compound  system  method  remark  energy change on adsorption of the intact molecule (negative if bound) [eV]
amorphous Si3N4 with 4.3 NH2 and 4.3 NH per nm²  MoCl5 adsorbed on a full inhibitor layer of acetylacetone (enol) (bound by Hacac + NH2* → C5H7O2* + NH3; 3.4 per nm²), less one molecule per cell,, 1.16 nm² cell  rev-vdW-DF2//r2SCAN+rVV10  not checked against measurements; one patch of a glass that a learned potential made; the slab has a lower form  -1.37
amorphous SiO2 surface with an OH density of 4.1 nm⁻²  MoCl5 adsorbed on a full inhibitor layer of butylphosphonic acid (bound by BuPO3H2 + OH* → PC4H10O3* + H2O; 3.4 per nm²), less one molecule per cell,, 1.45 nm² surface unit cell  r2SCAN+rVV10  not checked against measurements; one patch of a glass that a learned potential made; the slab has a lower form  -1.66